Si-substituted Pca2₁ Hf₀.₇₅Zr₀.₂₅O₂, 3.12% of cation sites, stress-free, one Hf₂₃Zr₈SiO₆₄ SQS, homogeneous ferroelectric reversal, oxygen shifting across the cation planes via the Pbcm phase by DFT-PBEsol (remark: not checked against measurements) -> switching barrier 165.3 meV per formula unit, energy of the reversed state relative to the start, with the dopants left in place -0.9 meV per formula unit, spontaneous polarization (half the charge switched along c) 72.7 μC/cm²